First-principles data

ferroelectric orthorhombic hafnium(IV) oxide, defect pair of an Al-for-Hf substitution and a Ta-for-Hf substitution, charge -1, spin 1/2, about C1 symmetry, nucleus: Ta with 7 O at 1.97 to 2.33 Å, part of the defect and with the most spin by DD-PBE0 on HSE06 geometries (remark: transition-metal guests' couplings missed their lab check; much of the isotropic part may be the PAW potential's error; the PAW potential made test molecules' isotropic parts too large; the electron may be partly the host's own; the orbital term is left out, and may be large; the isotropic part lacks core polarization) => isotropic ¹⁸¹Ta hyperfine coupling a -561 MHz
HfZrO4 (hafnium zirconate) (space group Pc, No. 7), Ta-for-Hf substitution, polar orthorhombic phase, Hf and Zr in alternate (001) planes, charge 0, spin 1/2, about C1 symmetry, nucleus: Ta with 7 O at 2.03 to 2.27 Å, part of the defect and with the most spin by PBEsol on HSE06 geometries (remark: transition-metal guests' couplings missed their lab check; much of the isotropic part may be the PAW potential's error; the PAW potential made test molecules' isotropic parts too large; the orbital term is left out, and may be large; the isotropic part lacks core polarization) => isotropic ¹⁸¹Ta hyperfine coupling a -247 MHz